First-principles data

According to HSEsol, the (100) surface of HfIrGe in Pnma (9.7 Å film) has an electronic DOS in a window of about ±0.2 eV centered on the Fermi energy of 0.215 states/eV per atom.

According to TM, NiAg₂Cu₄ in I4mm has an electronic DOS in a window of about ±0.2 eV centered on the Fermi energy of 0.370 states/eV per atom.

At the HSE06 level, the (110) surface of PaO2 in Fm-3m (9.5 Å film) shows an electronic DOS in a window of about ±0.2 eV centered on the Fermi energy of 0.419 states/eV per atom.

According to PBEsol, the (100) surface of Ni2AuIn2 in P4/mbm (3.4 Å film) has an electronic DOS in a window of about ±0.2 eV centered on the Fermi energy of 0.818 states/eV per atom.

According to LDA, the (112̄0) surface of Co₃PtPd in R3m (5.3 Å film) has an electronic DOS in a window of about ±0.2 eV centered on the Fermi energy of 1.187 states/eV per atom, a spin polarisation in the vicinity of the Fermi level of -80.07 % and a maximum local spin moment of 2.022 μ_B.

At the r2SCAN-L level, Sn4SbAs2 in I-42m shows an electronic DOS in a window of about ±0.2 eV centered on the Fermi energy of 0.347 states/eV per atom.

At the r2SCAN level, a (010) slab of BaSr₂FeO₅ (about 12 Å thick (on the ordered crystal's own axes)) (remark: doubtful) shows an electronic DOS in a window of about ±0.2 eV centered on the Fermi energy of 0.041 states/eV per atom and a spin polarisation in the vicinity of the Fermi level of 99.99 %.

At the HSE12s+SOC level, the (110) surface of L21 TiNi₂Sn (6.4 Å film) shows an electronic DOS in a window of about ±0.2 eV centered on the Fermi energy of 0.569 states/eV per atom.

According to r2SCAN, the (100) surface of V₄Ru₄Ni₅ in I4/m (4.6 Å film) has an electronic DOS in a window of about ±0.2 eV centered on the Fermi energy of 0.929 states/eV per atom.

According to r2SCAN+SOC, the (112̄0) surface of RhPtCu₂ in R3m (8.0 Å film) (remark: doubtful) has an electronic DOS in a window of about ±0.2 eV centered on the Fermi energy of 1.124 states/eV per atom.

At the PBEsol level, the (100) surface of YNbAsO in P4/nmm (5.9 Å film) shows an electronic DOS in a window of about ±0.2 eV centered on the Fermi energy of 0.735 states/eV per atom.

According to PBEsol, the (112̄0) surface of Ba₂IrNiZn₆ in R3̄m (6.6 Å film) has an electronic DOS in a window of about ±0.2 eV centered on the Fermi energy of 0.511 states/eV per atom.

At the WC level, the (110) surface of Ti₃AlO in Cmcm (5.8 Å film) shows an electronic DOS in a window of about ±0.2 eV centered on the Fermi energy of 1.074 states/eV per atom.

At the r2SCAN level, Co2AgCu2Al5 in Cm shows an electronic DOS in a window of about ±0.2 eV centered on the Fermi energy of 0.357 states/eV per atom.

At the PBEsol level, the (100) surface of Ti2Al3 in I4/mmm (5.6 Å film) shows an electronic DOS in a window of about ±0.2 eV centered on the Fermi energy of 0.898 states/eV per atom.

At the r2SCAN level, the (100) surface of BaRuIrAs₂ in I4̄m2 (8.2 Å film) shows an electronic DOS in a window of about ±0.2 eV centered on the Fermi energy of 0.535 states/eV per atom.

According to WC, MgSc2B6 in P6/mmm has an electronic DOS in a window of about ±0.2 eV centered on the Fermi energy of 0.241 states/eV per atom.

At the HSE06 level, the (110) surface of V₈Co in I4/mmm (18.5 Å film) shows an electronic DOS in a window of about ±0.2 eV centered on the Fermi energy of 0.736 states/eV per atom.

At the r2SCAN level, the (010) surface of IrNi₅Zn₆ in Cmmm (18.3 Å film) shows an electronic DOS in a window of about ±0.2 eV centered on the Fermi energy of 0.406 states/eV per atom.

At the mBEEF level, a (110) slab of MgSc₂Ir (about 9 Å thick (on the ordered crystal's own axes), with Rh for the outermost Ir) shows an electronic DOS in a window of about ±0.2 eV centered on the Fermi energy of 0.839 states/eV per atom.

At the HSE03 level, the (110) surface of TiIrCoAl in P4mm (8.5 Å film) shows an electronic DOS in a window of about ±0.2 eV centered on the Fermi energy of 0.277 states/eV per atom.

At the HISS level, the (100) surface of BaAgCuSb₂ in P4/nmm (7.1 Å film) shows an electronic DOS in a window of about ±0.2 eV centered on the Fermi energy of 0.362 states/eV per atom.

At the HSE06 level, the (110) surface of InGa₄Al in C2/m (11.8 Å film) (remark: doubtful) shows an electronic DOS in a window of about ±0.2 eV centered on the Fermi energy of 0.311 states/eV per atom.

At the HSE12 level, the (110) surface of Pd₄In₃Al in P4/mmm (8.9 Å film) shows an electronic DOS in a window of about ±0.2 eV centered on the Fermi energy of 0.286 states/eV per atom.